Calculated properties

4H-SiC, Mo atom occupying a Si lattice site (MoSi), 4H polytype, charge -1, spin 3/2, on the quasi-cubic site of Si, about Cs symmetry, nucleus: Si with 4 C at 1.83 to 1.89 Å, 3.12 Å from the atom with the most spin, mean of 2 alike
functional: HSE06 hybrid DFT
remark: the isotropic part lacks core polarization
principal ²⁹Si hyperfine value (smallest in size): -11.2 MHz
principal ²⁹Si hyperfine value (middle in size): -11.8 MHz
principal ²⁹Si hyperfine value (largest in size): -14.1 MHz

diamond cubic Si (space group Fd-3m), Sn on Si's site next to Te on Si's site, charge +1, spin 1/2, about C3v symmetry, nucleus: Si with 4 Si at 2.35 to 2.36 Å, 5.76 Å from the atom with the most spin, mean of 6 alike
functional: HSE06 hybrid DFT
remark: probably depends on the cell's size; the isotropic part lacks core polarization
principal ²⁹Si hyperfine value (smallest in size): -19.0 MHz
principal ²⁹Si hyperfine value (middle in size): -19.0 MHz
principal ²⁹Si hyperfine value (largest in size): -20.1 MHz

low quartz (SiO2), Ga atom occupying a Si lattice site paired with K at an interstitial site (Ga_Si–K_i), charge +1, spin 1/2, about C1 symmetry, nucleus: Si with 4 O at 1.59 to 1.69 Å, 1.69 Å from the atom with the most spin
functional: HSE06 hybrid DFT
remark: HSE06, which gave the structure, may spread the hole too far; the isotropic part lacks core polarization
principal ²⁹Si hyperfine value (smallest in size): 24.7 MHz
principal ²⁹Si hyperfine value (middle in size): 26.8 MHz
principal ²⁹Si hyperfine value (largest in size): 27.2 MHz

beta-Si3N4 (space group P63/m), Re atom occupying a Si lattice site (ReSi), charge +2, spin 1/2, about Cs symmetry, nucleus: Si with 4 N at 1.71 to 1.79 Å, 3.17 Å from the atom with the most spin
functional: HSE06 hybrid DFT
remark: the isotropic part lacks core polarization
principal ²⁹Si hyperfine value (smallest in size): -12.3 MHz
principal ²⁹Si hyperfine value (middle in size): -12.7 MHz
principal ²⁹Si hyperfine value (largest in size): -18.5 MHz